With GGA-PBEsol, we obtain for PdCo [R-3m] (remark: not the ground state) a volume of 12.7 Å³/atom.
With LAK, we obtain for InBN2 [Pmm2] a calculated lowest direct bandgap of 0.524 eV.
With SevenNet-l3i5 (machine-learned potential), we obtain for BiRuO3 [R3c] an elastic constant C44 of 54.88 GPa.
With DFT-LDA, we obtain for SnGeS2Se2 [Pm] (+0.8% uniaxial strain along [001]) (remark: without LO-TO splitting) an ω_max(Γ) of 331 1/cm.
Calculations on ordered Zr0.5Ti0.5O2 [C2/m] (+2.4% uniaxial deformation along [010]) with GGA-PBE (remark: doubtful) yield an electron band mass of 2.39 m_e.
With PBE+D3(BJ), we obtain for Ga2AlN3 [Cc] (remark: doubtful: it includes the strain energy of another functional's geometry) a heat of formation of -0.86 eV/atom.
With GGA-PBEsol, we obtain for ordered Ge0.75Si0.25 [C2/m] (-3% (001) biaxial strain) a first-shell Si bond distance (max.) of 2.415 Å and a lattice strain Δd/d0 of the (001) planes of 2.050 %.
Calculations on TiSi2O6 [C222] ([001]–[100] shear strain: +1.5%) with PET-OMat-S (machine-learned potential) yield an E_strained − E_unstrained of 0.229 meV per atom and a shearing stress (τ) of 0.290 GPa.